Calculated properties

Ni4VO4(PO4)F2 (Cc) was studied in r2SCAN+U, where its calculated density equals 4.52 g/cm^3 and its formation energy ΔE$_{cp}$ relative to the most competing phases equals 37 meV atom⁻¹.
In experiments on InO(OH) (Pmn21), the density is 6.25 g/cm³ (X-ray density). Within r2SCAN+rVV10, InO(OH) (Pmn2$_1$) is found to have a calculated density of 6.18 g/cm^3, a formation energy ΔE$_{cp}$ relative to the most competing phases of -10 meV atom⁻¹ and an atomization energy per atom of 4.30 eV atom⁻¹.
Experiment gives BeTe (F-43m) a cohesive energy of 661 kJ/mol (heats of formation). Experiment gives BeTe (zincblende, F-43m) a density of 5.09 g/cm³ (calculated density). BeTe (P4$_2$/mnm) was studied in DFT-r2SCAN, where its calculated density equals 4.76 g/cm^3, its formation energy ΔE$_{cp}$ relative to the most competing phases equals 69 meV atom⁻¹ and its atomization energy per atom equals 3.43 eV atom⁻¹.
Li$_2$ScAg$_{11}$B$_4$ (P-3m1) was studied in DFT-r2SCAN, where its calculated density equals 8.02 g/cm^3, its formation energy ΔE$_{cp}$ relative to the most competing phases equals 58 meV atom⁻¹, its atomization energy per atom equals 3.70 eV atom⁻¹ and its DOS(E$_F$) equals 0.27 per eV per atom.
In the lab, InS (Pnnm) shows a density of 5.18 g/cm³. Within DFT-r2SCAN, InS (Pbca) is found to have a calculated density of 4.69 g/cm^3, a formation energy ΔE$_{cp}$ relative to the most competing phases of 8 meV atom⁻¹ and an atomization energy per atom of 3.37 eV atom⁻¹.
Within DFT-r2SCAN, Ti$_4$GeB$_4$N (P-6m2) is found to have a calculated density of 5.21 g/cm^3, a formation energy ΔE$_{cp}$ relative to the most competing phases of 63 meV atom⁻¹, an atomization energy per atom of 6.35 eV atom⁻¹ and a DOS(E$_F$) of 0.43 per eV per atom.
Within rev-vdW-DF2, Sc2TiS5 (C2/m) is found to have a calculated density of 2.97 g/cm^3.
ZrMoO2F6 (Amm2) was studied in r2SCAN+U+rVV10, where its calculated density equals 4.39 g/cm^3.
Pt$_2$SiS$_6$ (P-31m) was studied in r2SCAN+rVV10, where its calculated density equals 5.94 g/cm^3, its formation energy ΔE$_{cp}$ relative to the most competing phases equals -22 meV atom⁻¹ and its atomization energy per atom equals 4.52 eV atom⁻¹.
PbSnGeSe$_3$ (P3m1) was studied in r2SCAN+rVV10, where its calculated density equals 6.76 g/cm^3, its formation energy ΔE$_{cp}$ relative to the most competing phases equals 58 meV atom⁻¹ and its atomization energy per atom equals 3.53 eV atom⁻¹.
Within DFT-r2SCAN, KCoAs (P4/nmm) is found to have a calculated density of 3.55 g/cm^3, a formation energy ΔE$_{cp}$ relative to the most competing phases of 67 meV atom⁻¹, an atomization energy per atom of 3.14 eV atom⁻¹ and a DOS(E$_F$) of 0.58 per eV per atom.
Al7As3S6 (Cmc21) was studied in r2SCAN+rVV10, where its calculated density equals 2.80 g/cm^3 and its atomization energy per atom equals 4.35 eV atom⁻¹.